Simulation summary

Q: What does HSE06 give for the (10-11) facet of lanthanum bismuth oxide (LaBiO3) in #148 (thickness t = 10.2 Å)?
A: The electron affinity is 2.4 eV.

Q: What does r2SCAN give for the neutral point defect Mn_P in VMnP2O8F2 in #2 (28-atom supercell)?
A: The mean outward shift of the defect site's first shell of neighbours is 0.131 Å and the largest shift of a host atom is 0.201 Å.

Task: estimate the BEEF-vdW result for the (010) facet of Hf2N2O in #11 (thickness t = 3.4 Å).
Answer: ionization energy 5.1 eV

Task: estimate the SevenNet-l3i5 (machine-learned potential) result for magnesium titanium nitride (MgTi4N5) in #71.
Answer: bulk modulus 272 GPa

Task: estimate the HSE06 result for an ultrathin sheet of zirconium titanium tin selenide (ZrTi2SnSe8).
Answer: theoretical widest gap near the Fermi level 0.450 eV and theoretical gap between filled and empty levels 0.450 eV

Task: estimate the PBEsol result for hafnium zirconium molybdenum silicide (HfZr3Mo2Si4) in #38.
Answer: longitudinal speed of sound in a polycrystal 6.639 km/s, transverse speed of sound in a polycrystal 3.924 km/s and elastic Debye temperature 507.0 K

Task: estimate the PET-OMAD-S (machine-learned potential) result for the point defect S_Te (next to 1 Bi and 5 Sn) in tin bismuth telluride (Sn4BiTe5) in #87 (site fraction 1/15).
Answer: substitution energy -0.1 eV

Q: What does PBE0-1/3 give for Cs substituting for K (10-fold site) in K5PdO2Br in P4/mmm (1 in 20)?
A: The theoretical widest gap near the Fermi level is 2.918 eV and the theoretical gap between filled and empty levels is 2.918 eV.

Q: What does MACE-MPA-0 (machine-learned potential) give for the Co-Pd-Ni compound Co3PdNi6 in #11?
A: The bulk modulus is 209 GPa.

Task: estimate the PBEsol result for Ag7Au2 in C2/m.
Answer: volume 17 Å³/atom

Task: estimate the EV93 result for the point defect Mg_Si in low quartz (SiO2) (site fraction 1/9).
Answer: net spin moment of the cell 2.002 μB and largest spin moment on one atom 0.389 μB

Q: What does TM give for the neutral point defect Al_i in ReO3-type AlF3 (64-atom cell, Al-rich growth conditions) (remark: doubtful: it includes the strain energy of another functional's geometry)?
A: The defect formation energy is 6.7 eV.

Task: estimate the PET-OMat-S (machine-learned potential) result for the point defect Cd_Ca in barium calcium bismuth oxide (Ba2CaBiO6) in #148 (site fraction 1/4).
Answer: substitution energy 4.2 eV

Task: estimate the PBEsol result for the neutral point defect Ti_Ir in Ti-Ir-Rh compound Ti2IrRh9 in #123 (supercell size: 48 atoms, reference: pure elements) (remark: doubtful).
Answer: defect formation energy -2.7 eV

Task: estimate the MACE-MPA-0 (machine-learned potential) result for lanthanum cobalt nickel oxide (La4CoNi3O10) in #2.
Answer: volume 13 Å³/atom

Q: What does r2SCAN give for Ge substituting for As (site 2 of 2) in Ti3Ni4As4 in I-42m (1 in 12)?
A: The substitution energy is 1.1 eV.